{"formula": "AlB2N3", "sg": "P-3m1", "xc": "optB88-vdW", "theoretical E_gap [eV]": 0.00}
{"formula": "Hf2CN", "sg": "P4/mmm", "case": "under biaxial strain of +3% in the (100) plane, other dimensions fixed", "xc": "PET-MAD-S 1.6 (machine-learned potential)", "E_strain [meV per atom]": 34.74, "average in-plane stress (tensile positive) [GPa]": 14.51}
{"formula": "Ga4As3P", "sg": "P-43m", "xc": "PBE+D3(BJ)", "Voigt–Reuss–Hill shear modulus [GPa]": 45.88, "E_VRH [GPa]": 113.2, "elastic stiffness coefficient c11 [GPa]": 112.5, "elastic stiffness coefficient c12 [GPa]": 49.82, "elastic stiffness coefficient c44 [GPa]": 59.20}
{"formula": "Ti2PbSnO6", "sg": "R-3", "xc": "GGA-PBE", "harmonic mean of the directional hole effective masses [m_e]": 2.053, "Voigt–Reuss–Hill shear modulus [GPa]": 34.28, "E_VRH [GPa]": 91.22, "elastic stiffness coefficient c11 [GPa]": 188.1, "elastic stiffness coefficient c12 [GPa]": 85.73}
{"formula": "Sc2GeSiO7", "sg": "Cm", "xc": "revTPSS", "remark": "doubtful", "harmonic mean of the directional hole effective masses [m_e]": 2.960}
{"formula": "Al3SbAs2", "sg": "P3m1", "case": "with the lattice vectors of Ga3SbAs2", "xc": "GGA-PBE", "remark": "without LO-TO splitting", "maximum zone-center phonon frequency (no LO-TO splitting) [1/cm]": 354}
{"formula": "GeSi7", "sg": "R3", "case": "under biaxial strain of +2.4% in the (0001) plane, other dimensions fixed", "xc": "GGA-PBEsol", "density of states N(E) averaged over approximately EF ± 0.2 eV [states/eV per atom]": 0.113, "average in-plane stress (tensile positive) [GPa]": 4.609}
{"formula": "W2MoO9", "sg": "Cmmm", "case": "at 2.5 gigapascals", "xc": "GGA-PBE", "distance from W to its farthest first-shell neighbor [angstrom]": 1.914, "ΔV/V0 [%]": -1.428}
{"formula": "Ga2InP2As", "sg": "Imm2", "xc": "GFN1-xTB (tight binding)", "volume per atom [A^3/atom]": 23.6}
{"formula": "InAl2Sb3", "sg": "P1", "case": "uniaxial strain ε = +4.5% along [001]", "xc": "r²SCAN", "cell parameter a [angstrom]": 4.404, "cell parameter along the b axis [angstrom]": 8.060, "c-axis lattice parameter [angstrom]": 11.80, "ρ_calc [g/cm^3]": 4.623, "average nearest-neighbor distance [angstrom]": 2.712, "shortest Sb–X distance (X in the first shell) [angstrom]": 2.649}
{"formula": "Au3In3N2P2", "sg": "P4mm", "xc": "GGA-PBE", "volume per atom [A^3/atom]": 20.2}
{"formula": "AuInCr4Se8", "sg": "F-43m", "xc": "GGA-PBEsol", "cell parameter a [angstrom]": 10.62, "ρ_calc [g/cm^3]": 6.388, "average nearest-neighbor distance [angstrom]": 2.510}